First-principles data

tetragonal In3Mn2Li3O8 [#115]
functional: r²SCAN+U
ΔEf: -1.99 eV/atom

NiTa3S6 [P63/mcm]
functional: r2SCAN meta-GGA
ΔEf: -1.15 eV/atom

rhombohedral La2SbI2 [#166]
functional: r²SCAN+D3
ΔEf: -1.66 eV/atom

orthorhombic AcYF6 [#31]
functional: r²SCAN+rVV10
ΔEf: -4.54 eV/atom

orthorhombic VTa4HfO3 [#59]
functional: GGA-PBE
ΔEf: -1.40 eV/atom

monoclinic Mn2BiLaO6 [#5]
functional: r2SCAN meta-GGA
ΔEf: -2.34 eV/atom

NaSr3TaO6 [R-3c]
functional: r²SCANh
ΔEf: -3.05 eV/atom

monoclinic ZnRb3P2H [#8]
functional: r2SCAN meta-GGA
ΔEf: -0.40 eV/atom

monoclinic (H3O)Cl3·H2O [#8]
functional: r2SCAN meta-GGA
ΔEf: -0.75 eV/atom

trigonal FeMn3Sb4 [#164]
functional: GGA-PBE
ΔEf: 0.01 eV/atom

Ti2Ni-type CoHf2, without spin polarization
functional: r2SCAN meta-GGA
ΔEf: -0.19 eV/atom

monoclinic Fe2OF4·4H2O [#12]
functional: r²SCAN+U+rVV10
ΔEf: -1.56 eV/atom

tetragonal RuY2Te2 [#122]
functional: r²SCAN+rVV10
ΔEf: -1.12 eV/atom

CuNbI6 [P1]
functional: r²SCAN+rVV10
ΔEf: -0.43 eV/atom

orthorhombic CrMnRbS2 [#66]
functional: r2SCAN meta-GGA
ΔEf: -1.10 eV/atom

trigonal AlMn8Nb3 [#156]
functional: r2SCAN meta-GGA
ΔEf: -0.07 eV/atom